Within RPBE, trigonal ordered Ge1.5Si0.5C in P3m1, trigonal (0.5 GPa) is found to have a density of states within about 0.2 eV of the Fermi level of 0.279 states/eV per atom.
tetragonal AlLaPbO4 in I4mm, tetragonal was studied in DFT-PBE, where its mean electron effective mass equals 0.56 electron masses.
Within PBE0, orthorhombic TaPb2YO6 in Amm2, orthorhombic is found to have a calculated smallest direct gap of 4.894 eV.
cubic CsGeBr3 in Pm-3m was studied in DFT-PBE, where its mean electron effective mass equals 0.14 electron masses.
Within DFT-PBE, monoclinic ordered Sn0.25Si0.75O2 in C2, monoclinic (lattice fixed to that of GeSi3O8) is found to have a mean electron effective mass of 0.75 electron masses.
GaTaSe4 in P2/m was studied in DFT-PBEsol, where its density of states within about 0.2 eV of the Fermi level equals 0.309 states/eV per atom.
Within DFT-PBE, rhombohedral BiNa2SbO6 in R3, rhombohedral is found to have a formation energy of -1.41 eV per atom.
Within DFT (LDA), orthorhombic SnTiS4 in Imma, orthorhombic (-1% axial strain in the [001] direction) is found to have an energy relative to the unstrained cell of 0.307 meV/atom and a uniaxial stress, positive in tension of -0.485 GPa.
cubic LaB6 in Pm-3m, cubic (-3% biaxial strain parallel to (111), zero out-of-plane strain) was studied in DFT-PBEsol, where its density of states within about 0.2 eV of the Fermi level equals 0.124 states/eV per atom, its energy relative to the unstrained cell equals 26.14 meV/atom and its mean in-plane stress, positive in tension equals -14.53 GPa.
cubic Sn2Ir in Fm-3m, cubic was studied in MS2, where its density of states within about 0.2 eV of the Fermi level equals 0.403 states/eV per atom and its mean Fermi velocity equals 7.944 10⁵ m/s.
Measurements on CaSe (Fm-3m) find a density of 3.8 g/cm³ (cubic, 298 K) and a = 5.92 Å (cF8). Within DFT-r2SCAN, NaCl-type CaSe is found to have a density of 3.766 g/cm³, a mean distance to the nearest neighbour of 2.972 Å, a lattice constant a of 5.944 Å and a mean distance from the Se site to its 6 nearest neighbours of 2.972 Å.
As measured, unstrained TiO2 (phase not stated) has a band gap of 3.0 eV (298 K). Within revTPSS, TiO2 in Pca21 (on the lattice of ZrO2) is found to have a calculated band gap of 2.21 eV.
rhombohedral Al2Ga2AsSb3 in R3m, rhombohedral was studied in DFT-PBEsol, where its formation energy equals -0.14 eV per atom.
Within DFT-PBEsol, monoclinic ordered Hf0.25Ti0.75Si in Pm, monoclinic (+1.2% axial strain in the [001] direction) is found to have a density of states within about 0.2 eV of the Fermi level of 0.295 states/eV per atom, an energy relative to the unstrained cell of 1.124 meV/atom and a uniaxial stress, positive in tension of 2.087 GPa.
Within DFT-PBE, a two-dimensional crystal of ScBiSnSe4 is found to have a mean distance to the nearest neighbour of 2.840 Å, a height between the outermost atoms of 10.21 Å, a lattice constant a of 4.101 Å and a mean distance from the Sc site to its 6 nearest neighbours of 2.792 Å.
As measured, unstrained Sb2S3 (Pnma) has a smallest direct gap of 1.72 eV (single crystal, optical absorption). orthorhombic Sb2S3 in Pnma, orthorhombic (-0.75% axial strain in the [010] direction) was studied in DFT (LDA), where its calculated smallest direct gap equals 1.075 eV.